Simulation summary

With DFT-HSE06, we obtain for a neutral missing Ge atom (v_Ge) in Ba₂GeTe₅ [Cm] (32-atom cell, chemical potentials of the pure elements) (remark: doubtful: it includes the strain energy of another functional's geometry) a formation energy of 0.57 eV. Calculations on a neutral missing In atom (v_In) in In₂CoSc₃ [P4/mmm] (24-atom cell, chemical potentials of the pure elements) with r²SCAN+rVV10 yield a formation energy of 2.25 eV. With DFT-r2SCAN, we obtain for a neutral Cu-on-Ru antisite in RuCu3S4 [I-42m] (32-atom cell, from the pure elements) a formation energy of 0.53 eV. Calculations on a neutral Zn antisite on the Se site (Zn_Se) (site 1 of 2) in ZnCd₅S₄Se₂ [P3m1] (36-atom cell, chemical potentials of the pure elements) with PET-OMat-S (machine-learned potential) yield a formation energy of 3.17 eV. With PET-OMat-S (machine-learned potential), we obtain for a neutral missing Ta atom (v_Ta) (site 1 of 2) in Nb₂Ta₄C₃ [P31m] (27-atom cell, chemical potentials of the pure elements) a formation energy of 4.41 eV. Calculations on a neutral missing Rh atom (v_Rh) in In₅RhSc [P4/mmm] (28-atom cell, chemical potentials of the pure elements) with optB88-vdW (remark: doubtful: it includes the strain energy of another functional's geometry) yield a formation energy of 1.09 eV. With DFT (LDA), we obtain for a neutral missing Ir atom (v_Ir) in Al₄NiRh₂Ir [R-3m] (32-atom cell, chemical potentials of the pure elements) (remark: doubtful: it includes the strain energy of another functional's geometry) a formation energy of 2.01 eV. Calculations on a neutral missing Ag atom (v_Ag) (4-fold site) in InAg₅F₈ [I-4] (28-atom cell, chemical potentials of the pure elements) with r²SCAN+D3(BJ)-ATM (remark: doubtful: it includes the strain energy of another functional's geometry) yield a formation energy of 1.16 eV. Calculations on a neutral Bi vacancy (7-fold site) in MnBi2Te4 [P-1] (28-atom cell, from the pure elements) with DFT-PBEsol (remark: not the ground state) yield a formation energy of 0.82 eV. Calculations on a neutral Br vacancy in RbGeSbBr6 [P312] (27-atom cell, from the pure elements) with AM05 (remark: doubtful: it includes the strain energy of another functional's geometry) yield a formation energy of 2.43 eV. Calculations on a neutral Nb antisite on the Ta site (Nb_Ta) (next to 8 Ta) in NbTa₈ [I4/mmm] (27-atom host supercell, Nb-rich regime) with MACE-MPA-0 (machine-learned potential) yield a formation energy of -0.02 eV. With DFT-r2SCAN, we obtain for a neutral missing Pd atom (v_Pd) (next to 3 Co and 9 Pd) in Pd₃Co₂ [R-3m] (35-atom host supercell, Pd-rich regime) (remark: doubtful: the cells may differ in a second way, such as a distortion that only some of them made, so their differences needn't come from the stated change) a formation energy of 1.27 eV. With r²SCAN+rVV10, we obtain for a neutral Se-on-Pb antisite in a sheet of PbSnSe2 (36-atom cell, from the pure elements) a formation energy of 1.59 eV. Calculations on a neutral missing Sn atom (v_Sn) (site 2 of 2) in PtSn₂TiSe₈ [P1] (24-atom cell, chemical potentials of the pure elements) with DFT-HSE06 (remark: doubtful: it includes the strain energy of another functional's geometry) yield a formation energy of 1.97 eV. Calculations on a neutral Pd antisite on the Pt site (Pd_Pt) in PdPtRuTa [Pmmm] (32-atom cell, chemical potentials of the pure elements) with DFT-HSE06 (remark: doubtful: it includes the strain energy of another functional's geometry) yield a formation energy of 0.55 eV. Calculations on a neutral Mg-on-Ag antisite in Ca3Mg2Ag [P4/mmm] (24-atom cell, from the pure elements) with DFT (LDA) (remark: doubtful: it includes the strain energy of another functional's geometry) yield a formation energy of 0.38 eV. With DFT-PBEsol, we obtain for a neutral Hf-on-Rh antisite (14-fold site) in HfRh3Ge2 [P63/mmc] (36-atom cell, from the pure elements) a formation energy of 0.65 eV. With DFT-PBEsol, we obtain for a neutral missing Rh atom (v_Rh) (4-fold site) in Rh₆ScAs₄ [P-6m2] (33-atom cell, chemical potentials of the pure elements) a formation energy of 0.81 eV. With BEEF-vdW, we obtain for a neutral missing Si atom (v_Si) (site 5 of 9) in SnSi₃ [P3m1] (48-atom host supercell, Si-rich regime) (remark: doubtful: it includes the strain energy of another functional's geometry) a formation energy of 0.84 eV. With DFT-HSE06, we obtain for a neutral Te interstitial (Teᵢ) in SnIn₂CaTe₄ [P2/m] (32-atom cell, chemical potentials of the pure elements) (remark: doubtful: it includes the strain energy of another functional's geometry) a formation energy of 1.28 eV. With DFT-HSE06, we obtain for a neutral As antisite on the N site (As_N) in GaIn₃N₂As₂ [Cmm2] (32-atom cell, chemical potentials of the pure elements) (remark: doubtful: it includes the strain energy of another functional's geometry) a formation energy of -1.43 eV. Calculations on a neutral missing C atom (v_C) (site 5 of 7) in Zr₃Hf₄C₇ [R3m] (42-atom cell, chemical potentials of the pure elements) with PET-MAD-S 1.6 (machine-learned potential) yield a formation energy of 1.11 eV. With DFT (LDA), we obtain for neutral Cu at an interstitial site (Cuᵢ) in TiZr₂S₆ [P-3m1] (36-atom cell, chemical potentials of the pure elements) (remark: doubtful: it includes the strain energy of another functional's geometry) a formation energy of -0.21 eV. With DFT-r2SCAN, we obtain for a neutral Fe-on-Co antisite in Fe3Co4Pt [I4/mmm] (32-atom cell, from the pure elements) a formation energy of 0.19 eV.